Calculations on La₄O₄STe (space group Cmmm) (+1.6% biaxial strain parallel to (100)) with GGA-PBEsol yield a lowest optical-branch frequency at the BZ center (negative for an imaginary mode) of 40.88 cm^-1, a mean electronic dielectric constant ε_∞ of 6.362 and a long-wavelength refractive index n_∞ averaged over polarisation directions of 2.522.
With PET-OMAD-S (machine-learned potential), we obtain for AlTaZn₂ (space group P4/mmm) a mean atomic volume of 15 Å^3/atom.
With HSE, we obtain for Fe₄HfSi₃ (space group P4/mmm) (remark: doubtful) a calculated E_gap of 0.7 eV.
Calculations on Hf6Ag5Au (space group Cmm2) with HSE yield a calculated E_gap of 0.0 eV.
Calculations on TlBr2I (space group C2/m) with rVV10 yield a bulk modulus of 15 GPa.
Calculations on Ba2GaTaO6 (space group Fm-3m) with GGA-PBEsol yield a formation enthalpy of -2.8 eV atom⁻¹.
With SevenNet-0 (machine-learned potential), we obtain for MgPd₂Zn (space group P4/mmm) (remark: doubtful: it relaxed to a cell whose proportions differ from the given one's by over 8%) a bulk modulus of 119 GPa.
Calculations on Al₂Ta (space group Cmmm) with r²SCAN (remark: without LO-TO splitting) yield an ω_max(Γ) of 373 cm^-1.
With OFR2, we obtain for Hf₂N₃W (space group I4/mmm) a mean atomic volume of 11 Å^3/atom.
Calculations on Ir2CdAl (space group P4/mmm) (on the lattice of Ir2ZnAl) with GGA-PBEsol yield a DOS within ~0.2 eV of E_F of 0.276 states/eV per atom.
With GGA-PBEsol, we obtain for CdMgZnTe3 (space group Cc) a static relative permittivity of 10.
Calculations on AgCa₃Ga₂ (space group P4/mmm) with GGA-PBEsol yield a ρλ figure of merit for c-axis transport of 17.59 10⁻¹⁶ Ω m².
With PET-MAD-S 1.6 (machine-learned potential), we obtain for Al₆CuIr (space group P4/mmm) (remark: without LO-TO splitting) an ω_max(Γ) of 383 cm^-1.
Calculations on SrMoF6 (space group C2/m) (+1.5% biaxial strain in the (100) plane) with HSE03 yield a highest spin moment of any atom of 1.253 Bohr magnetons.
Calculations on Cl₂FrK (space group R3̄m) with PET-MAD-S 1.6+D3(BJ) (machine-learned potential) yield a single-crystal elastic constant C44 of 10.91 GPa, a VRH Poisson's ratio of 0.288, a speed of sound (longitudinal, polycrystalline) of 2.602 km s⁻¹, a polycrystalline transverse sound velocity of 1.419 km s⁻¹ and a Debye temperature (elastic) of 141.0 K.
Calculations on GeMg₂O₆Ti (space group R3) with r²SCAN yield an electron effective mass m* of 1.58 m_e.